First-principles data

| Crystal | Space group | Functional | Static permittivity |
|---|---|---|---|
| Sn3GeC4 | Amm2 | r²SCAN | 12.1 |